{"formula": "Ta (tantalum)", "sg": "Im3̄m, #229", "observed": "cohesive energy 185 kcal/mol (298 K)", "xc": "rev-vdW-DF2", "crystal binding energy relative to isolated atoms [eV/atom]": 8.26}
{"formula": "Co (cobalt)", "sg": "P6₃/mmc, #194", "observed": "Co (hcp, P63/mmc): cohesive energy 102 kcal/mol (heat of sublimation)", "xc": "RPBE", "crystal binding energy relative to isolated atoms [eV/atom]": 4.35}
{"formula": "Nb (niobium)", "sg": "Im3̄m, #229", "observed": "cohesive energy 7.47 eV per atom (0 K)", "xc": "GGA-PBEsol", "crystal binding energy relative to isolated atoms [eV/atom]": 7.70}
{"formula": "Ni", "sg": "Fm-3m", "observed": "cohesive energy 4.47 eV per atom (heat of sublimation)", "xc": "rev-vdW-DF2", "crystal binding energy relative to isolated atoms [eV/atom]": 4.88}
{"formula": "Hf (hafnium)", "sg": "P6₃/mmc, #194", "observed": "Hf (hexagonal, P63/mmc): cohesive energy 6.44 eV per atom", "xc": "RPBE", "crystal binding energy relative to isolated atoms [eV/atom]": 5.89}
{"formula": "Mg (magnesium)", "sg": "P6₃/mmc, #194", "observed": "Mg (hcp, P63/mmc): cohesive energy 1.5 eV per atom (298 K)", "xc": "RPBE", "crystal binding energy relative to isolated atoms [eV/atom]": 1.33}
{"formula": "Zr (zirconium)", "sg": "P6₃/mmc, #194", "observed": "Zr (hcp, P63/mmc): cohesive energy 146 kcal/mol (heat of sublimation)", "xc": "RPBE", "crystal binding energy relative to isolated atoms [eV/atom]": 5.66}
{"formula": "Pt (platinum)", "sg": "Fm3̄m, #225", "observed": "cohesive energy 564 kJ/mol, or 5.85 eV per atom (fcc, 0 K)", "xc": "rev-vdW-DF2", "crystal binding energy relative to isolated atoms [eV/atom]": 5.90}